r2SCAN meta-GGA predicts that MnIrPtAu (Pmmm) (remark: not the ground state) has an average volume per atom of 15.2 A^3/atom.
LAK gives ordered BaCd2PSb0.5As0.5 (I4mm) an electron effective mass m* of 0.22 m_e.
DFT (PBEsol) predicts that InYAuAg (F-43m) (remark: doubtful) has an avg. Fermi velocity vF of 7.631 10⁵ m/s.
vdW-DF3-opt1 gives Ca2CdSeO6 (R3) (on the lattice of Ca2CdTeO6) a calculated electronic band gap of 1.14 eV.
r2SCAN meta-GGA gives CaNiSi3 (I4mm) a calculated electronic band gap of 0.00 eV.
r²SCAN+D3(BJ) predicts that gamma-H4NBr (+1.5% uniaxial strain along [100]) has a calculated min. direct gap of 4.912 eV.
DFT (PBEsol) predicts that FeNi4 (Immm) has a D(E) averaged from about 0.2 eV below to about 0.2 eV above EF of 1.176 states/eV per atom, a DOS spin polarization near EF of -71.79 %, a modulus of rigidity (Hill average) of 106.3 GPa, a Young's modulus (Voigt–Reuss–Hill average) of 275.3 GPa, a highest spin moment of any atom of 2.667 μ_B and a polycrystalline Poisson's ratio ν (Hill average) of 0.295.
DFT (PBEsol) predicts that ordered In0.75Ga0.25Te0.25S0.75 (Pm) (remark: doubtful) has a static εr of 25.0.
r2SCAN meta-GGA gives V4AlC2P (P-6m2) an average volume per atom of 11.5 A^3/atom.
HSE12 gives YSc2InN (P4/mmm) (+1.5% uniaxial strain along [110]) a D(E) averaged from about 0.2 eV below to about 0.2 eV above EF of 0.379 states/eV per atom, a strain energy per atom of 3.037 meV atom⁻¹ and a uniaxial stress σ (positive in tension) of 3.329 GPa.
MACE-MPA-0 (machine-learned potential) predicts that Ga2Si2O7 (Fd-3m) has a min. optical phonon freq. at Γ (imag. as negative) of -137.0 cm-1.
PET-MAD-S 1.6 (machine-learned potential) gives CsRb2BiF6 (R3) (remark: without LO-TO splitting) a highest Γ-point phonon frequency of 412 cm-1.
DFT (PBEsol) predicts that lanthanum dititanate (C2/m) has a bulk modulus of 94 GPa.
DFT (PBEsol) predicts that SnFe3Ge2 (P6/mmm) (-1% uniaxial strain along [11-20]) has an average volume per atom of 14.5 A^3/atom.
Experimentally, unstrained SrO (NaCl type, Fm-3m) has a smallest direct gap of 5.79 eV (single crystal, 2 K, direct gap at X point). HSE06 hybrid DFT gives rock-salt strontium oxide (Fm-3m) (-2.4% uniaxial strain along [111], other dimensions held) a calculated min. direct gap of 4.844 eV.
PET-OMat-S (machine-learned potential) predicts that In3GaP3Sb (R3m) (+1.5% uniaxial strain along [1-100]) has a min. optical phonon freq. at Γ (imag. as negative) of 37.91 cm-1.